Computed values

We ran r²SCAN+rVV10 on NiRhBi6 (space group No. 12) and found that its bismuth 6p occupation number per atom is 3.2 and its EF-referenced center of mass of the occupied Bi 6p partial DOS is -2.98 eV.
When NbPd12In3 (space group P4/mmm) is calculated with r2SCAN, the indium 5p occupation number per atom is 1.9 and the EF-referenced center of mass of the occupied In 5p partial DOS is -3.64 eV.
We ran r2SCAN on V2GaGe2 (space group No. 64) and found that its vanadium 3d occupation number per atom is 4.1, its EF-referenced center of mass of the occupied V 3d partial DOS is -1.89 eV, its gallium 4s occupation number per atom is 1.1, its EF-referenced center of mass of the occupied Ga 4s partial DOS is -6.87 eV, its gallium 4p occupation number per atom is 2.2 and its EF-referenced center of mass of the occupied Ga 4p partial DOS is -4.10 eV.
When C10H18N2O2 (space group No. 2) is calculated with r²SCAN+rVV10, the carbon 2p occupation number per atom is 2.9, the occupied C 2p band centre relative to the VBM is -4.22 eV, the hydrogen 1s occupation number per atom is 0.7, the occupied H 1s band centre relative to the VBM is -4.77 eV, the oxygen 2p occupation number per atom is 4.5 and the occupied O 2p band centre relative to the VBM is -3.90 eV.
When C26H30I6N4S2 (space group No. 2) is calculated with r²SCAN+rVV10, the carbon 2p occupation number per atom is 2.8, the occupied C 2p band centre relative to the VBM is -5.29 eV, the hydrogen 1s occupation number per atom is 0.7, the occupied H 1s band centre relative to the VBM is -5.57 eV, the nitrogen 2p occupation number per atom is 3.2 and the occupied N 2p band centre relative to the VBM is -4.97 eV.
We ran r2SCAN on Nb2WCo9 (space group No. 123) and found that its niobium 4d occupation number per atom is 4.4, its EF-referenced center of mass of the occupied Nb 4d partial DOS is -3.31 eV, its tungsten 5d occupation number per atom is 5.0, its EF-referenced center of mass of the occupied W 5d partial DOS is -3.76 eV, its cobalt 3d occupation number per atom is 7.9 and its EF-referenced center of mass of the occupied Co 3d partial DOS is -1.99 eV.
When Ir2Ge5 (space group No. 15) is calculated with r2SCAN, the iridium 5d occupation number per atom is 8.0, the EF-referenced center of mass of the occupied Ir 5d partial DOS is -3.35 eV, the germanium 4s occupation number per atom is 1.4, the EF-referenced center of mass of the occupied Ge 4s partial DOS is -8.64 eV, the germanium 4p occupation number per atom is 2.6 and the EF-referenced center of mass of the occupied Ge 4p partial DOS is -4.05 eV.
We ran r2SCAN on Zr3Ni8Ga (space group No. 160) and found that its gallium 4p occupation number per atom is 2.6 and its EF-referenced center of mass of the occupied Ga 4p partial DOS is -3.74 eV.
When Mo5B3 (space group No. 140) is calculated with r2SCAN, the molybdenum 4d occupation number per atom is 5.1, the EF-referenced center of mass of the occupied Mo 4d partial DOS is -3.50 eV, the boron 2p occupation number per atom is 2.5 and the EF-referenced center of mass of the occupied B 2p partial DOS is -4.40 eV.
We ran r2SCAN on Y5Co5Ga (space group No. 63) and found that its yttrium 4d occupation number per atom is 2.1, its EF-referenced center of mass of the occupied Y 4d partial DOS is -1.95 eV, its cobalt 3d occupation number per atom is 7.8, its EF-referenced center of mass of the occupied Co 3d partial DOS is -2.17 eV, its gallium 4s occupation number per atom is 1.2 and its EF-referenced center of mass of the occupied Ga 4s partial DOS is -6.98 eV.
We ran r2SCAN on Sc4Ir5Ga (space group No. 123) and found that its gallium 4p occupation number per atom is 2.3 and its EF-referenced center of mass of the occupied Ga 4p partial DOS is -4.86 eV.
When Rh3PtGa2 (space group No. 10) is calculated with r2SCAN, the gallium 4p occupation number per atom is 2.1 and the EF-referenced center of mass of the occupied Ga 4p partial DOS is -4.25 eV.
We ran r2SCAN on Mg5In4Sn2 (space group No. 55) and found that its indium 5s occupation number per atom is 1.4, its EF-referenced center of mass of the occupied In 5s partial DOS is -5.41 eV, its indium 5p occupation number per atom is 2.6, its EF-referenced center of mass of the occupied In 5p partial DOS is -3.16 eV, its tin 5s occupation number per atom is 1.6 and its EF-referenced center of mass of the occupied Sn 5s partial DOS is -7.21 eV.
When FePt9In2 (space group No. 123) is calculated with r2SCAN, the indium 5p occupation number per atom is 2.1 and the EF-referenced center of mass of the occupied In 5p partial DOS is -4.75 eV.
We ran r2SCAN on Sc2Ir5AlB2 (space group No. 127) and found that its boron 2p occupation number per atom is 2.6 and its EF-referenced center of mass of the occupied B 2p partial DOS is -5.52 eV.
When Sb2Se (space group No. 12) is calculated with r²SCAN+rVV10, the antimony 5s occupation number per atom is 1.8, the EF-referenced center of mass of the occupied Sb 5s partial DOS is -9.23 eV, the antimony 5p occupation number per atom is 3.0, the EF-referenced center of mass of the occupied Sb 5p partial DOS is -3.67 eV, the selenium 4p occupation number per atom is 4.4 and the EF-referenced center of mass of the occupied Se 4p partial DOS is -3.25 eV.
When Tl3InAt4 (space group No. 139) is calculated with r²SCAN+rVV10, the thallium 6s occupation number per atom is 2.0, the occupied Tl 6s band centre relative to the VBM is -5.20 eV, the thallium 6p occupation number per atom is 1.0, the occupied Tl 6p band centre relative to the VBM is -3.71 eV, the indium 5s occupation number per atom is 1.9 and the occupied In 5s band centre relative to the VBM is -3.54 eV.
When CaPd4Zn2In (space group No. 166) is calculated with r2SCAN, the indium 5p occupation number per atom is 2.6 and the EF-referenced center of mass of the occupied In 5p partial DOS is -3.39 eV.
We ran r²SCAN+rVV10 on Nd2USe5 (space group No. 62) and found that its neodymium 5d occupation number per atom is 1.8, its uranium 6d occupation number per atom is 2.4, its uranium 5f occupation number per atom is 2.9, its occupied U 5f band centre relative to the VBM is -0.93 eV, its selenium 4p occupation number per atom is 4.5 and its occupied Se 4p band centre relative to the VBM is -2.93 eV.
We ran r2SCAN on V4CrRu3 (space group No. 47) and found that its vanadium 3d occupation number per atom is 3.8, its EF-referenced center of mass of the occupied V 3d partial DOS is -2.56 eV, its chromium 3d occupation number per atom is 5.2, its EF-referenced center of mass of the occupied Cr 3d partial DOS is -2.12 eV, its ruthenium 4d occupation number per atom is 7.3 and its EF-referenced center of mass of the occupied Ru 4d partial DOS is -3.56 eV.
When Lu3As2Se (space group No. 164) is calculated with r2SCAN, the lutetium 5d occupation number per atom is 2.1, the lutetium 4f occupation number per atom is 14, the EF-referenced center of mass of the occupied Lu 4f partial DOS is -6.03 eV, the arsenic 4s occupation number per atom is 1.4, the EF-referenced center of mass of the occupied As 4s partial DOS is -11.74 eV and the arsenic 4p occupation number per atom is 3.9.
We ran r2SCAN on Cr2NiRh (space group P4/mmm) and found that its chromium 3d occupation number per atom is 5.0, its EF-referenced center of mass of the occupied Cr 3d partial DOS is -2.03 eV, its nickel 3d occupation number per atom is 8.8, its EF-referenced center of mass of the occupied Ni 3d partial DOS is -2.05 eV, its rhodium 4d occupation number per atom is 8.3 and its EF-referenced center of mass of the occupied Rh 4d partial DOS is -3.03 eV.
We ran r²SCAN+U on Tl2NpW3O12 (space group No. 166) and found that its thallium 6s occupation number per atom is 1.9, its occupied Tl 6s band centre relative to the VBM is -3.78 eV, its thallium 6p occupation number per atom is 0.4, its occupied Tl 6p band centre relative to the VBM is -3.24 eV, its neptunium 6d occupation number per atom is 1.4 and its occupied Np 6d band centre relative to the VBM is -3.95 eV.
When K3La2CeO6 (space group C2/m) is calculated with r²SCAN+U, the potassium 3p occupation number per atom is 5.9, the occupied K 3p band centre relative to the VBM is -15.25 eV, the lanthanum 5d occupation number per atom is 1.2, the occupied La 5d band centre relative to the VBM is -4.26 eV, the lanthanum 4f occupation number per atom is 0.2 and the occupied La 4f band centre relative to the VBM is -3.44 eV.